Computed values

Q: What does LAK with a full core hole on r2SCAN geometries give for an O atom (neighbours In at 2.14 Å (which has 5 O), In at 2.17 Å (6 O), In at 2.19 Å (5 O), In at 2.25 Å (5 O); 2.91 Å from the defect) at an O vacancy (charge +2; the missing O was bonded to 2 In and 2 Zn; nearest metals Zn at 2.0 Å, In at 2.2 Å, Zn at 2.3 Å, In at 2.4 Å and In at 3.6 Å) in a-InZnO (In:Zn = 2:1) (1 eV line broadening, absolute energy scale set by the measured peak of ZnO) (remark: not checked against measurements; a learned potential made the glass; includes a lasting rearrangement of the glass)?
A: The peak absorption cross section at the oxygen K edge (1st peak out of 4) is 1.10 Mb, the O K-edge XANES peak height (absolute cross section, 2nd of 4 peaks) is 0.65 Mb, the photoabsorption cross-section σ at the 3rd of 4 O K-edge peaks is 0.57 Mb and the O K-edge absorption cross section at the 4th of 4 peaks is 0.40 Mb.

Q: What does r2SCAN with half a core hole give for an O atom (neighbours Zn at 1.95 Å (which has 4 O), Zn at 2.05 Å (5 O), In at 2.14 Å (4 O), In at 2.27 Å (6 O); 1.93 Å from the defect) at an O vacancy (charge +2; the missing O was bonded to 1 In and 3 Zn; nearest metals Zn at 2.3 Å, In at 2.3 Å, Zn at 2.6 Å, Zn at 2.7 Å and Zn at 2.7 Å) in a-InZnO (In:Zn = 1:3) (1 eV line broadening, absolute energy scale set by the measured peak of ZnO) (remark: not checked against measurements; a learned potential made the glass)?
A: The peak absorption cross section at the oxygen K edge (1st peak out of 3) is 1.12 Mb, the O K-edge XANES peak height (absolute cross section, 2nd of 3 peaks) is 0.65 Mb and the photoabsorption cross-section σ at the 3rd of 3 O K-edge peaks is 0.52 Mb.